Calculated properties

With DFT-PBEsol, we obtain for TiC/1.8 nm HfO2/0.7 nm SiO2 (O-plane vacancies: 3, contact-plane vacancies: 4, 2nd plane: 3 N + 1 O) a work of separation of 10.9 J m-2.
With DFT-PBE, we obtain for the NbN/HfO2/SiO2 structure (t_HfO2 = 1.4 nm, t_SiO2 = 0.7 nm) containing 1 cap-plane Sc, 3 O-plane N, 4 contact-plane W and 4 second-plane C atoms a work of separation of 7.18 J m-2.
Calculations on the copper Σ5(210) tilt boundary with nitrogen and niobium impurities with our DFT code (PBE) yield a work of separation of 2.14 J m-2, a solute segregation energy ΔE_seg of -1.84 eV per solute and a GB expansion of 1.06 Å.
Calculations on NiSi2 on Si, type A, Pt first, doped to 3 × 10²⁰ cm⁻³ with DFT-PBEsol yield a work of separation of 2.23 J m-2.
With DFT-PBE, we obtain for the MoC-gated HfO2/SiO2 bilayer (2.8 nm/0.7 nm) containing 1 cap-plane Al along with 3 O-plane and 4 contact-plane vacancies a work of separation of 7.35 J m-2.
With our DFT code (LDA), we obtain for Pt on BO2-ended BaZrO3 at −0.5% strain, with Ca and Ti in its skin, Ru first a work of separation of 4.32 J m-2.
With DFT-PBE, we obtain for the B-decorated Σ7(21-30) boundary of Ru a work of separation of 5.11 J m-2, an embrittlement potency of -0.429 eV per solute, a segregation energy of the least strongly bound solute atom of -2.01 eV and a GB expansion of 0.380 Å.
Calculations on Ag Σ5(310) with Sc with our DFT code (PBE) yield a work of separation of 1.59 J m-2, a segregation energy of the least strongly bound solute atom of -0.456 eV and a GB expansion of 1.08 Å.
Calculations on Sc3Si5/Si (1/3 Al in plane 1, doping 3 × 10²⁰ cm⁻³) with DFT-PBE yield a work of separation of 2.60 J m-2.
Calculations on HfN on 2.5 nm HfO2 and 0.5 nm SiO2, oxygen plane with 3 C, contact plane with 2 Ta and 2 W, second plane with 1 C with PBEsol rigid separation yield a work of separation of 8.89 J m-2.
Calculations on the BO2-terminated Ir/BaZrO3 interface at −1.5% strain with Ti in the interfacial region of the oxide with DFT-PBEsol yield a work of separation of 3.36 J m-2.
Calculations on the Sc-first Zr3Si5/Si interface with 1/3 Ga in plane 1 and a doping concentration of 3 × 10²⁰ cm⁻³ with DFT-PBEsol yield a work of separation of 2.79 J m-2 and an energy depth of EF within the slab's own electronic bands of 0.00 eV.
With our DFT code (PBE), we obtain for the La-first Y3Si5/Si interface with 2/3 Ga in plane 1 and a doping concentration of 2.5 × 10²⁰ cm⁻³ a work of separation of 2.27 J m-2, an energy depth of EF within the slab's own electronic bands of 0.00 eV and a log₁₀ ρc (p-type) of -8.76 Ω cm².
With DFT-PBEsol, we obtain for Ir on 1-plane BeTe on Si(110) a work of separation of 2.14 J m-2.
Calculations on the PtSi2–silicon junction (A orientation, doping density 2.5 × 10²⁰ per cm³) with DFT-PBEsol yield a work of separation of 2.35 J m-2 and an energy depth of EF within the slab's own electronic bands of 0.00 eV.
Calculations on the copper Σ5(310) tilt boundary with boron and vanadium impurities with VASP (PBEsol) yield a work of separation of 3.57 J m-2, a solute segregation energy ΔE_seg of -1.27 eV per solute and an embrittlement potency of -0.431 eV per solute.
With DFT-PBE, we obtain for the Ir-first type-A CoSi2 contact to 3 × 10²⁰ cm⁻³ doped Si a work of separation of 2.33 J m-2.
With DFT-PBE, we obtain for the TiN/1.2 nm HfO2/0.5 nm SiO2 gate stack whose O layer contains 2 C and 1 N a work of separation of 8.23 J m-2.
Calculations on WC/HfO2 (2.4 nm)/SiO2 (0.7 nm) with 1 Sc in the cap plane and 3 N in the oxygen plane with PBEsol rigid separation yield a work of separation of 7.66 J m-2.
With PBEsol rigid separation, we obtain for TaC metal gate on 2.75 nm HfO2 over a 0.5 nm SiO2 interfacial layer (3 N incorporated in the O plane, 1 Nb and 3 Ru in the contact plane) a work of separation of 5.88 J m-2.
With our DFT code (PBE), we obtain for Cu Σ5(310) with S a work of separation of 1.64 J m-2, a solute segregation energy ΔE_seg of -1.17 eV per solute, a segregation energy of the least strongly bound solute atom of -1.17 eV and a GB expansion of 0.921 Å.
With DFT-PBE, we obtain for the copper Σ5(210) tilt boundary with calcium and sulfur impurities a work of separation of 1.39 J m-2, a solute segregation energy ΔE_seg of -1.83 eV per solute, an embrittlement potency of 0.872 eV per solute and a segregation energy of the least strongly bound solute atom of -1.90 eV.
With DFT-PBE, we obtain for the ZrN-gated HfO2/SiO2 bilayer (2.3 nm/0.7 nm) containing 2 cap-plane Al along with 3 O-plane and 4 contact-plane vacancies a work of separation of 6.80 J m-2.